Within r2SCAN meta-GGA, P on O's site in monoclinic HfO2 [P21/c] (charge -1, on the O site with 3 Hf at 2.04 to 2.14 Å) is found to have an average Bader charge of 2 Hf atoms 2.4 Å from the defect center of 2.45 e, a net Bader charge of one hafnium atom located 2.6 Å from the centre of the defect of 2.51 e, a net Bader charge of one oxygen atom located 2.7 Å from the centre of the defect of -1.30 e, an average Bader charge of 3 O atoms 2.8 Å from the defect center of -1.33 e, a net Bader charge of one hafnium atom located 2.9 Å from the centre of the defect of 2.60 e and an average Bader charge of 2 O atoms 2.9 Å from the defect center of -1.35 e.